Computed values

formula & system & theory & result \\
\hline
hydroxylated α-Al2O3(0001), with 15.3 bridging OH per nm² & reaction O-H* + O-Al(OMe)2* → (O)2Al(OMe)* + MeOH (later ligand exchange; following O-H* + Al(OMe)3 → O-Al(OMe)2* + MeOH; the grafted Al is bonded to one O and two OH of the surface), 1.37 nm² cell & r2SCAN+rVV10 & TS bond length of the new H-O bond 1.16 Å; saddle-point distance R(O···H) of the bond broken in the reaction 1.27 Å; saddle-point distance R(Al···O) of the bond broken in the reaction 1.95 Å; lower bound on the imaginary frequency of the transition state 618 1/cm \\
OH-terminated α-cristobalite SiO$_2$(101) with 4.9 OH nm⁻² as single silanols & reaction OH* + tBuOH → OtBu* + H2O (surface group's replacement), 1.63 nm² cell & r2SCAN+rVV10 & TS bond length of the new H-O bond 1.25 Å; TS bond length of the new Si-O bond 1.78 Å; saddle-point distance R(O···H) of the bond broken in the reaction 1.15 Å; saddle-point distance R(Si···O) of the bond broken in the reaction 1.94 Å; lower bound on the imaginary frequency of the transition state 826 1/cm \\